Crystal & Symmetry & Case & Theory & Result \\
\hline
TiSi2 (titanium disilicide) & #70 & Co diffusing by the vacancy mechanism, Co substituting for Si with an Si vacancy as the initial state, lowest-energy solute-vacancy complex placing Co on an Ti site, a < b < c setting & RPBE on r2SCAN geometries & Co magnetic moment at the saddle point 0 μB \\
Al1 Mo3 & #223 & substitutional Co impurity at the Mo site (CoMo) & RPBE on r2SCAN geometries & Co site moment, m(Co) 0.51 μB \\